{"compound": "pristine (100) surface of TiN", "system": "reaction [C6H6N]* + Si2Cl6 → Cl* + [C6H6N]Si(SiCl3)Cl2 at a full inhibitor layer of aniline (bound by aniline → C6H6N* + ½ H2; 4.5 per nm²), in-plane cell area 1.78 nm², pressure of the gas 10 Pa", "method": "transition-state theory on r²SCAN+rVV10", "remark": "not checked against measurements; a higher saddle may lie on the way; its electronic state is in doubt; with estimated vibrations", "Arrhenius activation energy of the reaction from the adsorbed state (400 °C) [eV]": 2.51, "log10 of the prefactor of the reaction from the adsorbed state in s⁻¹ (400 °C)": 11.8, "log10 of the rate constant of the reaction from the adsorbed state in s⁻¹ (400 °C)": -7.1}
{"compound": "bare W(110)", "system": "reaction MoCl5 → MoCl4* + Cl* at a full inhibitor layer of octylphosphonic acid (bound by OctPO3H2 → PC8H18O3* + ½ H2; 5.4 per nm²), 1.48 nm² cell, gas at 10 Pa", "method": "transition-state theory on optB88-vdW//r²SCAN+rVV10", "remark": "not checked against measurements; an inhibitor lifts off the surface, over an unknown barrier; each molecule is taken to wait as the bound ion; from a constrained structure, not a true saddle; includes a rearrangement of the surface; the adsorbed precursor is ionized, so this holds only at about one per cell; the inhibitors move aside, over an unknown barrier; the top may be a constrained point on the way into the layer; with estimated vibrations", "Arrhenius activation energy of the reaction from the adsorbed state (400 °C) [eV]": 2.41, "log10 of the rate constant of the reaction from the adsorbed state in s⁻¹ (400 °C)": -6.7}
{"compound": "a-HfO2 with 6.7 F/nm²", "system": "reaction F* + Hf(NMe2)4 → NMe2* + HfF(NMe2)3 (Hf(NMe2)4 = tetrakis(dimethylamido)hafnium), in-plane cell area 1.19 nm², pressure of the gas 10 Pa", "method": "transition-state theory on r²SCAN+rVV10", "remark": "this method missed its lab check on sticking probabilities; crowded by its periodic images; one patch of a glass that a learned potential made; the slab has a lower form", "Arrhenius activation energy of the reaction from the adsorbed state (250 °C) [eV]": 0.51, "log10 of the prefactor of the reaction from the adsorbed state in s⁻¹ (250 °C)": 12.4, "log10 of the rate constant of the reaction from the adsorbed state in s⁻¹ (250 °C)": 7.5, "log10 of the reverse rate constant in s⁻¹ (250 °C)": 10.1, "log10 of the forward rate per site in s⁻¹, ignoring the reverse reaction (250 °C)": 4.1}
{"compound": "Ru(0001) at full monolayer H* coverage on fcc sites", "system": "reaction Hf(NEtMe)4 → C12H31HfN4* + H* (by C-H scission; Hf(NEtMe)4 = tetrakis(ethylmethylamido)hafnium), in-plane cell area 1.01 nm², pressure of the gas 10 Pa", "method": "transition-state theory on r²SCAN+rVV10", "remark": "this method missed its lab check on sticking probabilities; another reaction may be faster; crowded by its periodic images", "Arrhenius activation energy of the reaction from the adsorbed state (250 °C) [eV]": 0.99, "log10 of the prefactor of the reaction from the adsorbed state in s⁻¹ (250 °C)": 12.4, "log10 of the rate constant of the reaction from the adsorbed state in s⁻¹ (250 °C)": 2.8, "log10 of the reverse rate constant in s⁻¹ (250 °C)": 7.5, "log10 of the reaction probability per collision (250 °C)": -5.3}
{"compound": "methylated amorphous SiO2 (a model of SiOCH), with 2.8 Si-CH3 and 1.4 OH per nm²", "system": "reaction Ru(tmm)(CO)3 → Ru(tmm)(CO)2* + CO (Ru(tmm)(CO)3 = tricarbonyl(trimethylenemethane)ruthenium) at a full inhibitor layer of (tert-butyl)(dimethylamino)dimethylsilane (bound by SiMe2(tBu)(NMe2) + H* → SiC6H15* + C2H7N; 0.7 per nm²), 1.45 nm² cell, gas at 10 Pa", "method": "transition-state theory on optB88-vdW//r²SCAN+rVV10", "remark": "not checked against measurements; a spectator ligand has slipped on or left its metal; from a constrained structure, not a true saddle; one patch of a glass that a learned potential made; the constraint may raise the top; the slab may have a lower form; the true top may be higher; with estimated vibrations", "Arrhenius activation energy of the reaction from the adsorbed state (250 °C) [eV]": 2.21, "log10 of the rate constant of the reaction from the adsorbed state in s⁻¹ (250 °C)": -8.2, "log10 of the reaction probability per collision (250 °C)": -19.4}
{"compound": "clean (111) surface of copper", "system": "reaction [C3H2N2]H* + HfCl4 → [C3H2N2]HfCl3* + HCl at a full inhibitor layer of imidazole (bound by imidazole → C3H3N2* + ½ H2; 6.1 per nm²), in-plane cell area 1.48 nm², pressure of the gas 10 Pa", "method": "transition-state theory on optB88-vdW//r²SCAN+rVV10", "remark": "not checked against measurements; with estimated vibrations", "Arrhenius activation energy of the reaction from the adsorbed state (250 °C) [eV]": 2.18, "log10 of the rate constant of the reaction from the adsorbed state in s⁻¹ (250 °C)": -8.3, "log10 of the reaction probability per collision (250 °C)": -20.3}
{"compound": "amorphous Si3N4, surface groups: 4.3 NH2/nm² + 4.3 NH/nm²", "system": "reaction N-H* + Ru(EtCp)2 → N-Ru(EtCp)* + EtCpH (Ru(EtCp)2 = bis(ethylcyclopentadienyl)ruthenium) at a full inhibitor layer of (3-aminopropyl)triethoxysilane (bound by APTES → SiC9H22NO3* + H*; 1.7 per nm²), less one molecule per cell,, in-plane cell area 1.16 nm², pressure of the gas 10 Pa", "method": "transition-state theory on HSE06-D3(BJ)//r²SCAN+rVV10", "remark": "not checked against measurements; an unconfirmed saddle; its edge-sharing tetrahedra may be unusually reactive; one patch of a glass that a learned potential made; the slab has a lower form; with estimated vibrations", "Arrhenius activation energy of the reaction from the adsorbed state (250 °C) [eV]": 2.63, "log10 of the rate constant of the reaction from the adsorbed state in s⁻¹ (250 °C)": -12.4, "log10 of the reverse rate constant in s⁻¹ (250 °C)": 10.5, "log10 of the reaction probability per collision (250 °C)": -19.7}
{"compound": "amorphous Al2O3 with 7.2×10¹⁴ OH/cm²", "system": "reaction O-H* + InCp → O-In* + CpH (InCp = (cyclopentadienyl)indium) at a full inhibitor layer of (dimethylamino)trimethylsilane (bound by SiMe3(NMe2) + H* → SiC3H9* + C2H7N; 2.7 per nm²), in-plane cell area 1.11 nm², pressure of the gas 10 Pa", "method": "transition-state theory on optB88-vdW//r²SCAN+rVV10", "remark": "not checked against measurements; one patch of a glass that a learned potential made; the slab has a lower form; with estimated vibrations", "Arrhenius activation energy of the reaction from the adsorbed state (250 °C) [eV]": 0.79, "log10 of the rate constant of the reaction from the adsorbed state in s⁻¹ (250 °C)": 4.8, "log10 of the reverse rate constant in s⁻¹ (250 °C)": 3.1, "log10 of the rate constant of desorption of the gaseous product in s⁻¹ (250 °C)": 12.1, "log10 of the reaction probability per collision (250 °C)": -5.3}